Relaxed structures from a DFT study of an adatom of In on free-standing monolayer 2H-WSe2

They can include metastable forms and reference structures, such as a clean host or a free molecule. Learned potentials proposed many of the starting structures, and made any amorphous part.

A slab (InSe72W36, charge -2, net moment 1 μB), relaxed in r2SCAN+rVV10:
109
Lattice="19.7951 0 0 -9.8975 17.143 0 0 0 19" pbc="T T F"
Se 16.485 1.913 6.571
Se -0.021 1.93 6.805
Se 3.309 1.9 6.752
Se 6.607 1.905 6.771
Se 9.908 1.902 6.757
Se 13.228 1.931 6.789
Se -1.637 4.732 6.789
Se 14.844 4.735 6.783
Se 1.665 4.764 6.766
Se 4.959 4.76 6.771
Se 8.256 4.76 6.766
Se 11.547 4.767 6.758
Se -3.29 7.606 6.764
Se 0.003 7.618 6.757
Se 3.305 7.623 6.77
Se 6.607 7.618 6.761
Se 9.905 7.619 6.766
Se 13.209 7.617 6.758
Se -4.941 10.474 6.77
Se -1.644 10.475 6.769
Se 1.655 10.478 6.766
Se 4.952 10.476 6.769
Se 8.257 10.475 6.77
Se 11.554 10.475 6.772
Se -6.598 13.342 6.779
Se -3.292 13.334 6.762
Se 0.008 13.337 6.768
Se 3.306 13.338 6.758
Se 6.609 13.323 6.762
Se 9.909 13.336 6.753
Se -8.257 16.201 6.762
Se -4.951 16.194 6.778
Se -1.639 16.192 6.769
Se 1.669 16.197 6.764
Se 4.99 16.203 6.793
Se 8.225 16.199 6.799
W 3.287 0.014 8.436
W 6.609 0.001 8.432
W 9.912 0.004 8.43
W 13.206 0.01 8.427
W 16.511 0.208 8.423
W 4.947 2.846 8.433
W 14.99 2.791 8.424
W 17.962 2.757 8.424
W 1.712 2.874 8.431
W 8.267 2.853 8.43
W 11.529 2.878 8.429
W 0.037 5.731 8.431
W 3.31 5.717 8.43
W 6.611 5.719 8.43
W 9.906 5.714 8.429
W 13.176 5.723 8.429
W 16.494 5.708 8.427
W -4.941 8.562 8.429
W -1.639 8.565 8.429
W 1.643 8.575 8.43
W 4.965 8.569 8.429
W 8.252 8.565 8.43
W 11.564 8.562 8.43
W -6.59 11.427 8.432
W -3.291 11.435 8.431
W 0.009 11.429 8.43
W 3.298 11.439 8.43
W 6.604 11.425 8.431
W 9.906 11.442 8.432
W 4.962 14.249 8.431
W 8.262 14.231 8.431
W -4.931 14.282 8.433
W -1.648 14.284 8.431
W 1.665 14.289 8.429
W 11.533 14.299 8.436
W -9.883 17.135 8.437
Se -0.017 1.937 10.073
Se 3.313 1.903 10.118
Se 6.61 1.906 10.092
Se 9.91 1.902 10.102
Se 13.228 1.926 10.073
Se -1.643 4.729 10.064
Se 14.848 4.739 10.081
Se 1.668 4.77 10.096
Se 4.961 4.763 10.091
Se 8.257 4.761 10.093
Se 11.548 4.766 10.1
Se -3.291 7.604 10.093
Se 0.002 7.62 10.103
Se 3.306 7.625 10.089
Se 6.607 7.618 10.098
Se 9.905 7.618 10.093
Se 13.209 7.616 10.101
Se -4.94 10.472 10.091
Se -1.644 10.475 10.092
Se 1.655 10.478 10.094
Se 4.951 10.475 10.091
Se 8.256 10.472 10.092
Se 11.554 10.472 10.09
Se -6.596 13.339 10.089
Se -3.289 13.333 10.101
Se 0.009 13.337 10.092
Se 3.305 13.338 10.102
Se 6.604 13.318 10.101
Se 9.908 13.33 10.115
Se -8.253 16.199 10.115
Se -4.947 16.194 10.09
Se -1.637 16.192 10.092
Se 1.671 16.199 10.093
Se 4.99 16.21 10.059
Se 8.221 16.192 10.079
Se 16.535 1.884 10.313
In 18.641 0.685 12.429

A slab (InSe72W36, charge -2, net moment 1 μB), relaxed in r2SCAN+rVV10:
109
Lattice="19.7951 0 0 -9.8975 17.143 0 0 0 19" pbc="T T F"
Se 0.017 1.921 6.571
Se 3.274 1.938 6.789
Se 6.593 1.909 6.758
Se 9.895 1.913 6.772
Se 13.193 1.907 6.753
Se 16.522 1.937 6.805
Se -1.657 4.738 6.79
Se 1.658 4.742 6.784
Se 4.954 4.774 6.758
Se 8.246 4.768 6.766
Se 11.542 4.767 6.771
Se 14.836 4.772 6.766
Se -3.297 7.626 6.758
Se -0.003 7.613 6.764
Se 3.293 7.624 6.758
Se 6.596 7.626 6.766
Se 9.894 7.625 6.761
Se 13.197 7.631 6.77
Se -4.948 10.486 6.766
Se -1.649 10.483 6.769
Se 1.647 10.481 6.77
Se 4.948 10.482 6.772
Se 8.244 10.482 6.77
Se 11.55 10.483 6.769
Se -6.599 13.345 6.758
Se -3.301 13.344 6.769
Se -0.001 13.341 6.763
Se 3.305 13.349 6.78
Se 6.592 13.343 6.753
Se 9.893 13.33 6.763
Se -8.282 16.21 6.793
Se -4.962 16.204 6.764
Se -1.653 16.199 6.77
Se 1.658 16.201 6.779
Se 4.964 16.208 6.763
Se 8.277 16.207 6.801
W 3.296 0.018 8.427
W 6.59 0.012 8.43
W 9.893 0.008 8.433
W 13.216 0.021 8.437
W 16.486 0 8.438
W -0.007 0.217 8.424
W -1.462 2.762 8.425
W 1.514 2.797 8.424
W 4.973 2.886 8.429
W 8.235 2.86 8.43
W 11.555 2.854 8.433
W 14.79 2.881 8.432
W 0.008 5.715 8.427
W 3.327 5.731 8.429
W 6.596 5.721 8.429
W 9.891 5.727 8.43
W 13.192 5.724 8.431
W 16.464 5.738 8.432
W -4.936 8.583 8.43
W -1.654 8.572 8.43
W 1.647 8.569 8.43
W 4.938 8.569 8.43
W 8.249 8.572 8.43
W 11.537 8.576 8.429
W -6.591 11.447 8.43
W -3.302 11.437 8.43
W -0.002 11.443 8.431
W 3.297 11.434 8.432
W 6.596 11.449 8.432
W 9.897 11.432 8.431
W 8.238 14.237 8.432
W -4.957 14.296 8.43
W -1.645 14.291 8.431
W 1.638 14.289 8.434
W 4.969 14.306 8.437
W 11.54 14.257 8.431
Se 3.275 1.933 10.074
Se 6.592 1.909 10.102
Se 9.892 1.914 10.092
Se 13.189 1.911 10.118
Se 16.518 1.944 10.075
Se -1.65 4.735 10.063
Se 1.654 4.746 10.08
Se 4.954 4.773 10.1
Se 8.245 4.769 10.094
Se 11.541 4.77 10.092
Se 14.834 4.778 10.097
Se -3.296 7.628 10.103
Se -0.003 7.612 10.093
Se 3.292 7.623 10.101
Se 6.596 7.625 10.093
Se 9.894 7.625 10.098
Se 13.196 7.632 10.09
Se -4.948 10.486 10.095
Se -1.649 10.482 10.092
Se 1.646 10.479 10.091
Se 4.948 10.479 10.09
Se 8.246 10.479 10.092
Se 11.551 10.482 10.091
Se -6.598 13.345 10.103
Se -3.302 13.344 10.092
Se -0.004 13.34 10.102
Se 3.303 13.346 10.09
Se 6.593 13.337 10.116
Se 9.898 13.325 10.101
Se -8.282 16.217 10.059
Se -4.964 16.206 10.093
Se -1.656 16.199 10.093
Se 1.654 16.201 10.091
Se 4.96 16.206 10.116
Se 8.282 16.199 10.078
Se -0.032 1.892 10.314
In 17.663 0.692 12.429

A slab (InSe72W36, charge -2, net moment 3 μB), relaxed in r2SCAN+rVV10:
109
Lattice="19.7951 0 0 -9.8975 17.143 0 0 0 19" pbc="T T F"
Se 0.006 1.913 6.605
Se 6.596 1.906 6.642
Se 13.188 1.901 6.637
Se -3.301 7.62 6.647
Se 3.295 7.623 6.642
Se 9.895 7.621 6.643
Se -6.602 13.337 6.646
Se -0.004 13.335 6.644
Se 6.587 13.334 6.637
Se 4.946 16.193 6.641
Se 3.296 1.914 6.66
Se 9.896 1.908 6.658
Se 16.501 1.915 6.679
Se -1.651 4.763 6.656
Se 1.652 4.761 6.66
Se 4.947 4.765 6.651
Se 8.248 4.764 6.655
Se 11.545 4.762 6.654
Se 14.845 4.761 6.66
Se -0.002 7.623 6.658
Se 6.597 7.624 6.655
Se 13.195 7.623 6.658
Se -4.951 10.479 6.656
Se -1.65 10.479 6.658
Se 1.646 10.48 6.654
Se 4.948 10.48 6.658
Se 8.244 10.48 6.654
Se 11.547 10.479 6.658
Se -3.301 13.338 6.658
Se 3.3 13.342 6.664
Se 9.893 13.339 6.66
Se -8.251 16.195 6.656
Se -4.95 16.194 6.657
Se -1.652 16.192 6.654
Se 1.654 16.194 6.664
Se 8.256 16.196 6.679
W 3.294 0.003 8.316
W 6.601 0.014 8.315
W 9.891 0.001 8.316
W 13.212 0.016 8.319
W 0.025 0.07 8.313
W -1.581 2.849 8.314
W 1.614 2.841 8.315
W 4.964 2.861 8.313
W 8.232 2.852 8.314
W 11.558 2.854 8.317
W 14.798 2.852 8.316
W -3.297 5.727 8.319
W -0.003 5.715 8.316
W 3.306 5.731 8.314
W 6.594 5.716 8.313
W 9.899 5.728 8.314
W 13.19 5.716 8.316
W -4.938 8.572 8.317
W -1.665 8.568 8.317
W 1.659 8.573 8.315
W 4.933 8.567 8.314
W 8.257 8.572 8.314
W 11.531 8.566 8.315
W -6.596 11.444 8.316
W -3.304 11.43 8.317
W 0.001 11.443 8.317
W 3.294 11.429 8.316
W 6.598 11.445 8.316
W 9.892 11.428 8.316
W -8.239 14.287 8.318
W -4.963 14.281 8.316
W -1.64 14.286 8.317
W 1.629 14.278 8.317
W 4.967 14.297 8.319
W 8.215 14.252 8.316
W 6.567 17.129 8.319
Se -0.001 1.908 10.033
Se 3.298 1.914 9.971
Se 6.596 1.907 9.986
Se 9.894 1.91 9.974
Se 13.184 1.904 10.001
Se 16.504 1.921 9.971
Se -1.647 4.762 9.977
Se 1.654 4.762 9.971
Se 4.948 4.766 9.975
Se 8.247 4.765 9.972
Se 11.543 4.765 9.977
Se 14.843 4.765 9.975
Se -3.301 7.621 9.988
Se 0 7.623 9.974
Se 3.296 7.622 9.986
Se 6.597 7.623 9.972
Se 9.894 7.621 9.986
Se 13.194 7.624 9.974
Se -4.952 10.479 9.978
Se -1.65 10.479 9.975
Se 1.647 10.479 9.978
Se 4.948 10.477 9.973
Se 8.244 10.477 9.977
Se 11.546 10.478 9.974
Se -6.601 13.337 9.988
Se -3.3 13.338 9.975
Se -0.005 13.334 9.991
Se 3.299 13.34 9.973
Se 6.587 13.328 10.002
Se 9.895 13.335 9.975
Se -8.25 16.199 9.977
Se -4.949 16.195 9.974
Se -1.653 16.193 9.978
Se 1.652 16.193 9.973
Se 4.945 16.192 10
Se 8.263 16.196 9.97
In 17.257 0.438 12.395
